Computed values

Task: estimate the r²SCAN+rVV10 result for tetragonal Ca₄AuBiO [I4mm].
Answer: mean Ca Bader volume 14.7 Å^3, mean Au Bader volume 45.7 Å^3, mean Bi Bader volume 54.0 Å^3 and mean O Bader volume 16.4 Å^3

Task: estimate the DFT (r2SCAN) result for tetragonal LaPd₂PtP [P4/nmm].
Answer: mean La Bader volume 19.8 Å^3, mean Pd Bader volume 18.0 Å^3, mean Pt Bader volume 21.4 Å^3 and mean P Bader volume 15.4 Å^3